Si(100)-(2×1) with two H per dimer, one on each dimer atom, reaction Si-H* + HfI4 → Si-I* + HfHI3, 1.18 nm² of surface per supercell by rev-vdW-DF2//r²SCAN+rVV10 (remark: r2SCAN+rVV10 missed its lab check on barriers) -> ETS − EIS, with the adsorbed state as initial state (IS) 0.98 eV, transition-state energy relative to the separated reactants 0.52 eV